Calculations on K3I2Br [P-3m1] with r2SCAN+rVV10 yield a first-neighbor distance r(K–Br) of 3.32 Å and a first-neighbor distance r(K–I) of 3.48 Å.

With r2SCAN+U, we obtain for CsRb2PuCl5 [Immm] a first-neighbor distance r(Pu–Cl) of 2.75 Å, a first-neighbor distance r(Rb–Cl) of 3.23 Å and a first-neighbor distance r(Cs–Cl) of 3.89 Å.

With r²SCAN, we obtain for Rb8Au5Cl [I-4] a first-neighbor distance r(Rb–Cl) of 3.39 Å and a first-neighbor distance r(Rb–Au) of 3.46 Å.

Calculations on Ge(SO$_4$)$_2$ [No. 12] with r2SCAN+rVV10 yield a first-neighbor distance r(S–O) of 1.41 Å and a first-neighbor distance r(Ge–O) of 1.89 Å.

Calculations on ScPd$_6$In$_5$ [No. 65] with r²SCAN yield a first-neighbor distance r(Pd–In) of 2.80 Å and a first-neighbor distance r(Sc–Pd) of 2.82 Å.

With r²SCAN, we obtain for Cu$_3$Ni$_3$S$_8$ [No. 166] a first-neighbor distance r(Cu–S) of 2.24 Å and a first-neighbor distance r(Ni–S) of 2.28 Å.

Calculations on Nb$_4$W$_2$Ga$_3$C$_3$ [No. 15] with r²SCAN yield a first-neighbor distance r(W–C) of 2.10 Å, a first-neighbor distance r(Nb–C) of 2.18 Å and a first-neighbor distance r(W–Ga) of 2.75 Å.

With r²SCAN, we obtain for SrCu$_3$Se$_3$ [No. 176] a first-neighbor distance r(Cu–Se) of 2.42 Å and a first-neighbor distance r(Sr–Se) of 3.17 Å.

Calculations on HfNb$_4$In [No. 65] with r²SCAN yield a shortest Nb–Nb bond length of 2.73 Å, a first-neighbor distance r(Hf–Nb) of 2.99 Å and a first-neighbor distance r(Nb–In) of 3.03 Å.

With r2SCAN+rVV10, we obtain for RbAg$_2$BrCl$_2$ [No. 11] a first-neighbor distance r(Ag–Cl) of 2.54 Å, a first-neighbor distance r(Ag–Br) of 2.76 Å and a first-neighbor distance r(Rb–Cl) of 3.29 Å.

Calculations on BrF [No. 19] with r2SCAN+rVV10 yield a first-neighbor distance r(Br–F) of 1.84 Å.

With r²SCAN, we obtain for Lu$_3$Mn$_3$Ga$_2$Si [No. 189] a first-neighbor distance r(Mn–Si) of 2.59 Å, a first-neighbor distance r(Mn–Ga) of 2.73 Å and a first-neighbor distance r(Lu–Si) of 2.89 Å.

With r2SCAN+rVV10, we obtain for Cs$_4$As$_2$O$_5$ [No. 8] a first-neighbor distance r(As–O) of 1.73 Å and a first-neighbor distance r(Cs–O) of 2.90 Å.

With r2SCAN+rVV10, we obtain for AgSn2TeS3 [R-3m] a first-neighbor distance r(Ag–S) of 2.45 Å, a first-neighbor distance r(Sn–S) of 2.58 Å and a first-neighbor distance r(Sn–Te) of 2.95 Å.

Calculations on Sr7O(BO3)4 [C2/c] with r²SCAN yield a first-neighbor distance r(B–O) of 1.36 Å and a first-neighbor distance r(Sr–O) of 2.39 Å.

Calculations on Na2RuO3 [C2/c] with r²SCAN yield a first-neighbor distance r(Ru–O) of 2.00 Å and a first-neighbor distance r(Na–O) of 2.25 Å.

With r²SCAN, we obtain for La$_2$YAlO [No. 123] a first-neighbor distance r(Y–O) of 2.36 Å, a first-neighbor distance r(La–O) of 2.53 Å and a first-neighbor distance r(La–Al) of 3.46 Å.

Calculations on CaEuO(BO$_3$) [No. 62] with r²SCAN yield a first-neighbor distance r(B–O) of 1.38 Å, a first-neighbor distance r(Ca–O) of 2.22 Å and a first-neighbor distance r(Eu–O) of 2.25 Å.

With r2SCAN+rVV10, we obtain for Ca$_2$LaPaSe$_6$ [No. 146] a first-neighbor distance r(Pa–Se) of 2.77 Å, a first-neighbor distance r(Ca–Se) of 2.89 Å and a first-neighbor distance r(La–Se) of 2.94 Å.

With r²SCAN, we obtain for La$_4$Co$_7$Ge$_6$ [No. 229] a first-neighbor distance r(Co–Ge) of 2.50 Å and a first-neighbor distance r(La–Co) of 3.00 Å.

Calculations on K$_2$USn$_2$S$_6$ [No. 12] with r2SCAN+rVV10 yield a first-neighbor distance r(U–S) of 2.55 Å, a first-neighbor distance r(Sn–S) of 2.78 Å and a first-neighbor distance r(K–S) of 3.18 Å.

Calculations on Y$_4$NiAl [No. 216] with r²SCAN yield a first-neighbor distance r(Y–Ni) of 2.79 Å, a shortest Al–Al bond length of 2.93 Å and a first-neighbor distance r(Y–Al) of 3.29 Å.

With r²SCAN, we obtain for LiYBe$_2$H$_8$ [No. 164] a first-neighbor distance r(Be–H) of 1.40 Å, a first-neighbor distance r(Li–H) of 1.89 Å and a first-neighbor distance r(Y–H) of 2.19 Å.

With r²SCAN, we obtain for Sr$_2$Pd$_4$BiAs$_3$ [No. 115] a first-neighbor distance r(Pd–As) of 2.46 Å, a first-neighbor distance r(Pd–Bi) of 2.73 Å and a first-neighbor distance r(Sr–Pd) of 3.34 Å.